Computed values

crystal, space group, functional, static dielectric constant
monoclinic HgNb2O6, "C2/m, monoclinic", r2SCAN+D4, 16.7
trirutile LiTaWO6, -, r2SCAN, 39.7
monoclinic Na2(H2O2)2(O2), "C2/m, monoclinic", HSE06, 5.0
monoclinic Tl2Hg2ZnSe4, "C2/c, monoclinic", r2SCAN+rVV10, 21.0
NaAuF4, I4/mcm, r2SCAN, 4.9
tetragonal KTlTe2, "I4/mcm, tetragonal", r2SCAN+rVV10, 15.6
Ca2PbSnSe4, Cmmm, r2SCAN+rVV10, 86.0
tetragonal Rb2PdI6 (rubidium hexaiodopalladate), "I4/mmm, tetragonal", r2SCAN+rVV10, 29.7